DFT results

Q: What does PBEsol give for a (001) slab of rocksalt lithium bromide (t_film = 8.1 Å)?
A: The ionization potential (IP) is 6.57 eV.

Task: estimate the LDA result for a substitutional Bi impurity at the Hf site (site 2 of 2) in ordered Hf0.75Zr0.25N (space group Imm2) (16.7% Bi doping).
Answer: lattice parameter a 3.163 Å, lattice constant b 10.92 Å, c 5.476 Å, average distance from the dopant site to its 6 nearest neighbors 2.429 Å and change in cell volume per atom 5.074 %

Q: What does PBE give for a neutral Fe vacancy in H4FeO2Cl2 (space group C2/m) (36-atom cell)?
A: The max. displacement of host atoms is 0.650 Å.

Q: What does PBEsol give for a neutral Mg vacancy in Mg2Ni3Ga (space group R-3m) (cell size N_atoms = 24)?
A: The avg. 1NN radial relaxation around the defect (+ outward, − inward) is -0.024 Å and the max. displacement of host atoms is 0.621 Å.

Q: What does PBE give for a (10-10) slab of In3Al3P3Sb2As (space group P31m) (t_film = 12.6 Å)?
A: The electron affinity is 3.97 eV.

Q: What does PBE give for a neutral Co-on-Ta antisite in ScTaFeCo (space group P4mm) (32-atom cell, chemical potentials of the pure elements)?
A: The formation energy E_f is 1.14 eV.

Q: What does PET-OMat-S (machine-learned potential) give for Pt2Pd3 (space group C2/m)?
A: The Voigt–Reuss–Hill shear modulus is 41.07 GPa, the VRH Young's modulus is 115.2 GPa, the ω_max(Γ) of the simulation cell is 196.9 cm⁻¹, the isotropic Poisson ratio (VRH) is 0.402, the isotropic aggregate VP is 4.044 km s⁻¹ and the transverse elastic wave velocity in the polycrystal is 1.636 km s⁻¹.

Q: What does PBE give for YSc2InN4 (space group C2/m)?
A: The lattice parameter a is 10.96 Å, the lattice constant b is 3.308 Å and the c is 5.677 Å.

Task: estimate the PBE result for a substitutional Pb impurity at the Sc site in ScB3O6 (space group C2) (1-in-4 replacement).
Answer: net magnetic moment of the simulation cell (spin only) 1 Bohr magnetons and highest spin moment of any atom 0.145 Bohr magnetons

Task: estimate the PBE result for InGa5Al2As8 (space group Pm).
Answer: hole conductivity effective mass (directional harmonic mean) 0.118 m_0

Task: estimate the PBEsol result for a neutral Zr vacancy in ordered Zr0.5Ti0.5Si (space group Pmn2_1) (cell size N_atoms = 32).
Answer: DOS near EF (about ±0.4 eV) 0.469 states/eV per atom

Task: estimate the PBEsol result for a (001) slab of NbSeBr (space group F-43m) (t_film = 10.3 Å).
Answer: specific surface energy 0.24 J m-2